DFT results

aluminum fluoride, Al recoil, α-AlF₃ structure, struck atom bonded to 6 F, 176-atom cell, T = 0 K, recoil along [0.3 0.7 -1 0.59] (four-index hexagonal axes), 9° off the nearest bond vector, passing 0.3 Å from the F atom 1.8 Å ahead, one 67.5 eV recoil run
functional: r2SCAN molecular dynamics
distance of the struck atom from its site (at 36.02 fs): 2.44 Å
distance of the struck atom from its site (at 53.93 fs): 3.06 Å
distance of the struck atom from its site (at 82.53 fs): 3.25 Å
distance of the struck atom from its site (at 120.96 fs): 3.10 Å
distance of the struck atom from its site (at 179.78 fs): 2.24 Å
distance of the struck atom from its site (at 271.32 fs): 0.13 Å

InGaZnO4, recoiling O atom, layered, Ga/Zn-ordered structure, axes b < a < c, bonded to 3 In and 1 Zn, 182-atom cell at 0 K, kicked about 3° off [001], 60° from pointing at a bonded neighbour, on a line that passes 1.7 Å from the Zn atom 4.1 Å ahead, one trajectory after a recoil of 14.3 eV
functional: r2SCAN molecular dynamics
remark: may be off, as a trajectory didn't conserve energy well
distance of the struck atom from its site (at 27.4 fs): 2.52 Å
distance of the struck atom from its site (at 42.39 fs): 3.07 Å
distance of the struck atom from its site (at 63.83 fs): 3.23 Å
distance of the struck atom from its site (at 92.93 fs): 3.42 Å
distance of the struck atom from its site (at 141.68 fs): 3.28 Å
distance of the struck atom from its site (at 209.18 fs): 3.91 Å

disilicon dinitride oxide, O recoil, sinoite structure, axes c < b < a, PKA bonded to 2 Si, 200-atom supercell, 0 K, recoil about 3° off [001] and 79° from the nearest bond direction, impact parameter 0.2 Å to the O atom 4.8 Å ahead, single trajectory at 17.2 eV PKA energy
functional: r2SCAN molecular dynamics
remark: may be off, as a trajectory didn't conserve energy well
distance of the struck atom from its site (at 3.12 fs): 0.45 Å
distance of the struck atom from its site (at 3.91 fs): 0.56 Å
distance of the struck atom from its site (at 5.48 fs): 0.78 Å
distance of the struck atom from its site (at 8.71 fs): 1.20 Å
distance of the struck atom from its site (at 12.22 fs): 1.59 Å
distance of the struck atom from its site (at 18.81 fs): 2.14 Å